Calculated properties

## the gas-phase protolysis TaClF4 + HCl → TaCl2F3 + HF
ωB97X-D3(BJ) results
Ta-Cl distance (new bond in the first product): 2.27 Å
Ta-Cl Mayer bond order (new bond in the first product): 1.20
Hirshfeld charge on the Ta in the first product: 0.83 e
H-F distance (new bond in the second product): 0.93 Å
H-F Mayer bond order (new bond in the second product): 0.97